Simulation summary

Ag6CTe (P-6m2)
functional: TPSS
remark: doubtful: it includes the strain energy of another functional's geometry
energy of formation: 0.70 eV/atom

trigonal Zr₂MoN₃ (P-3m1, trigonal)
functional: SevenNet-l3i5 (machine-learned potential)
bulk modulus: 279 GPa

monoclinic InScO₂Se (P2/m, monoclinic), under 15 GPa
functional: DFT (PBEsol)
lattice constant a: 4.001 Å
lattice constant b: 3.288 Å
lattice constant c: 5.825 Å
density: 6.168 g/cm³
mean distance to the nearest neighbour: 2.111 Å
shortest distance from Sc to its first shell of neighbours: 1.952 Å

monoclinic Mn₂VAs₁₂ (C2/c, monoclinic)
functional: DFT (PBE)
net moment: 0.08 μB/atom

orthorhombic ordered In₀.₇₅Al₀.₂₅As₀.₅P₀.₅ (Amm2, orthorhombic)
functional: DFT (PBE)
volume: 26.4 Å³/atom

hexagonal Ag₃Co (P-6m2, hexagonal), biaxially strained by -2% in the (0001) plane
functional: DFT (PBE)
remark: doubtful
energy relative to the unstrained cell: 8.977 meV/atom

hexagonal Co₃Mn₃AsSbP (P-6, hexagonal), under 5 GPa
functional: PET-OMat-S (machine-learned potential)
volume: 12.8 Å³/atom

monoclinic ordered Sn₁.₅GeSi₀.₅N₄ (Pm, monoclinic), biaxially strained by +2% in the (001) plane
functional: PET-OMat-S (machine-learned potential)
volume: 14.8 Å³/atom

Ga3SbTe6 (R3m)
functional: rev-vdW-DF2
energy of formation: -0.15 eV/atom

hexagonal ZnTe (P6₃mc, hexagonal), relaxed from P63mc polymorph 2
functional: AM05
energy relative to the P63mc (form 1) structure: 0.72 meV/atom

SnGeTe4 (Cmmm)
functional: MACE-MPA-0 (machine-learned potential)
remark: doubtful: it relaxed to a cell whose proportions differ from the given one's by over 8%
volume: 33.5 Å³/atom

hexagonal Cd₄CuAs₃ (P-6m2, hexagonal)
functional: DFT (PBEsol)
energy of formation: 0.14 eV/atom

PbSi11 (P3m1), on the lattice of GeSi11
functional: DFT (PBEsol)
density of states within about 0.4 eV of the Fermi level: 0.113 states/eV per atom
shear modulus (Hill average): 42.29 GPa
Young's modulus (Hill average): 111.6 GPa
elastic constant C11: 161.5 GPa
elastic constant C12: 78.82 GPa
elastic constant C13: 65.39 GPa

rutile-type IrO₂
functional: vdW-DF-cx
energy of formation: -1.01 eV/atom
lab value: formation enthalpy -241.5 kJ/mol (298 K)

KNiPS4 (P42/mnm), +1% biaxial strain in the (001) plane
functional: TPSS
mean electron mass: 1.14 m_e

wurtzite AlN (P6₃mc, hexagonal), shear strain of +1.2% between the [0001] and [1-100] directions
functional: GW (G0W0 from LDA)
calculated band gap: 5.69 eV
lab value: unstrained AlN (2H, P63mc): band gap 6.2 eV (direct)

rhombohedral NbTiC₂ (R-3m, rhombohedral)
functional: PET-OMAD-S (machine-learned potential)
volume: 10.5 Å³/atom

rhombohedral ordered Ga₁.₅Al₀.₅O₃ (R3, rhombohedral), biaxially strained by +1% in the (0001) plane
functional: DFT-LDA
volume: 9.4 Å³/atom

tetragonal Bi₂LaLi (P4/nmm, tetragonal), uniaxial ε_[110] = +1.5%, ε_⊥ = 0
functional: rSCAN
remark: doubtful
density of states within about 0.2 eV of the Fermi level: 0.241 states/eV per atom

monoclinic SnTiZr₂S₈ (C2/c, monoclinic)
functional: DFT (PBE)
volume: 23.3 Å³/atom

tetragonal ordered CdS₀.₅Se₀.₅ (P-4m2, tetragonal)
functional: DFT (PBEsol)
volume: 26.3 Å³/atom

tetragonal Al₂CoCu (P4/mmm, tetragonal)
functional: SevenNet-l3i5 (machine-learned potential)
remark: doubtful: it relaxed to a cell whose proportions differ from the given one's by over 8%
elastic constant C44: 71.61 GPa
Poisson's ratio (Hill average): 0.346
longitudinal speed of sound in a polycrystal: 6.235 km/s
transverse speed of sound in a polycrystal: 3.029 km/s
elastic Debye temperature: 433.1 K

delta-WN (P-6m2), -1.5% uniaxial strain along [11-20]
functional: MACE-MPA-0 (machine-learned potential)
lowest optical phonon at the zone centre (negative if imaginary): 474.8 cm⁻¹

tetragonal PbSrF₄ (P4/nmm, tetragonal)
functional: PBE+D3(BJ)
calculated smallest direct gap: 4.210 eV